First-principles data

1. NiAl5 (110) [P4/mmm], 7.9 Å thick film: HSE theoretical electronic band gap 0.0 eV
2. Ga3Al2P2Sb3 (010) [Cm], 8.3 Å thick film: N12-SX theoretical electronic band gap 1.5 eV
3. La3Au4Sn2 (010) [C2/m], 7.0 Å thick film: HSE03 theoretical electronic band gap 0.0 eV
4. Fe2PtNi (11-20) [R-3m], 7.8 Å thick film: GGA-PBEsol theoretical electronic band gap 0.0 eV
5. BaCa2Mg, (110)-oriented slab, thickness ≈ 12 Å, indices referred to the ordered cell, Li substituted for the outermost Ca: HSEsol theoretical electronic band gap 0.0 eV
6. Mg2Al2Se5 [P-3m1]: HSE12s theoretical electronic band gap 2.3 eV
7. CaCo2Si2N (100) [I4/mmm], 7.4 Å thick film: r2SCAN+rVV10 theoretical electronic band gap 0.0 eV
8. Ni2Se3S [C2/m], atomically thin sheet, 1 monolayer: MS0 theoretical electronic band gap 0.2 eV
9. TaPdZn2 (110) [P4/mmm], 4.1 Å thick film: HSE12 theoretical electronic band gap 0.0 eV
10. SnSi3C2Ge2 (110) [Fmm2], 12.3 Å thick film: r²SCAN theoretical electronic band gap 0.4 eV
11. palladium monosulfide [P4_2/mmc]: LDA theoretical electronic band gap 0.0 eV; vs experiment: PdS (P42/m): band gap 1.6 eV
12. Pd4Ag5 [I4/mmm]: HSE theoretical electronic band gap 0.0 eV